DFT results

Task: estimate the RPBE on rescaled r2SCAN geometries result for a self-supporting film (orientation (110), thickness 2.92 nm) of Al2Pt (space group No. 225) (14 atomic layers, 300 K, current along [1-10]) (remark: not checked against measurements).
Answer: ballistic conductance per width 25.8 G₀/nm, ballistic conductance per cross-sectional area 0.676 ×10¹⁵ S/m², ratio to the bulk's ballistic conductance per area 0.781 and ratio to the bulk's conductivity (at the same constant relaxation time) 0.642

Task: estimate the r2SCAN result for a free-standing 2.84 nm thick (10-10) film of Ni2Al3 (space group P-3m1) (25 atomic layers, both faces Al-terminated, 300 K, current along [0001]) (remark: not checked against measurements).
Answer: ballistic conductance per width 12.8 G₀/nm, ballistic conductance per cross-sectional area 0.350 ×10¹⁵ S/m², ratio to the bulk's ballistic conductance per area 0.820 and ratio to the bulk's conductivity (at the same constant relaxation time) 0.726

Task: estimate the PBEsol on rescaled r2SCAN geometries result for a self-supporting film (orientation (111), thickness 1.19 nm) of Au (space group No. 225) (5 atomic layers, with 6.8 N atoms/nm² adsorbed in an ordered layer on the top face, 300 K, current along [1-21]) (remark: not checked against measurements).
Answer: ballistic conductance per width 8.78 G₀/nm, ballistic conductance per cross-sectional area 0.578 ×10¹⁵ S/m², ratio to the bulk's ballistic conductance per area 0.654, ratio to the bulk's conductivity (at the same constant relaxation time) 0.401 and ratio to the clean film's ballistic conductance (along the same crystal direction) 0.666

Task: estimate the RPBE on rescaled r2SCAN geometries result for a self-supporting film (orientation (112), thickness 0.66 nm) of NbP (space group No. 109) (6 atomic layers, unlike faces with the top one Nb-terminated, with 3.4 O atoms/nm² adsorbed in an ordered layer on the top face, 300 K, current along [1-10]) (remark: not checked against measurements).
Answer: ballistic conductance per width 1.98 G₀/nm, ballistic conductance per cross-sectional area 0.232 ×10¹⁵ S/m², ratio to the bulk's ballistic conductance per area 3.39 and ratio to the bulk's conductivity (at the same constant relaxation time) 1.17

Q: What does RPBE on rescaled r2SCAN geometries give for a self-supporting film (orientation (110), thickness 3.95 nm) of Ir (space group No. 225) (29 atomic layers, 300 K, current along [1-10]) (remark: not checked against measurements; a lower magnetic state may have been missed)?
A: The ballistic conductance per width (Fermi level shifted by -0.2 eV) is 76.3 G₀/nm, the ballistic conductance per width (Fermi level shifted by -0.1 eV) is 76.9 G₀/nm, the ballistic conductance per width (Fermi level shifted by +0.1 eV) is 81.4 G₀/nm and the ballistic conductance per width (Fermi level shifted by +0.2 eV) is 83.4 G₀/nm.

Task: estimate the RPBE on rescaled r2SCAN geometries result for a self-supporting film (orientation (111), thickness 3.12 nm) of Al2Au (space group No. 225) (27 atomic layers, both faces Al-terminated and cut 0.87 Å above the next Au layer, 300 K, current along [1-21]) (remark: not checked against measurements).
Answer: ballistic conductance per width 24.9 G₀/nm, ballistic conductance per cross-sectional area 0.608 ×10¹⁵ S/m², ratio to the bulk's ballistic conductance per area 0.836 and ratio to the bulk's conductivity (at the same constant relaxation time) 0.616

Q: What does RPBE on rescaled r2SCAN geometries give for a self-supporting film (orientation (0001), thickness 4.02 nm) of Re (space group No. 194) (18 atomic layers, 300 K, current along [1-100]) (remark: not checked against measurements; a lower magnetic state may have been missed)?
A: The ballistic conductance per width is 53.3 G₀/nm, the ballistic conductance per cross-sectional area is 1.02 ×10¹⁵ S/m², the ratio to the bulk's ballistic conductance per area is 0.926 and the ratio to the bulk's conductivity (at the same constant relaxation time) is 0.890.

Q: What does PBEsol on rescaled r2SCAN geometries give for a self-supporting film (orientation (001), thickness 2.95 nm) of AsNb (space group No. 109) (20 atomic layers, unlike faces with the top one Nb-terminated, with 8.3 N atoms/nm² adsorbed in an ordered layer on the top face, 300 K, current along the less conductive in-plane <100> axis) (remark: not checked against measurements)?
A: The ballistic conductance per width (Fermi level shifted by -0.2 eV) is 12.8 G₀/nm, the ballistic conductance per width (Fermi level shifted by -0.1 eV) is 10.9 G₀/nm, the ballistic conductance per width (Fermi level shifted by +0.1 eV) is 5.78 G₀/nm and the ballistic conductance per width (Fermi level shifted by +0.2 eV) is 5.27 G₀/nm.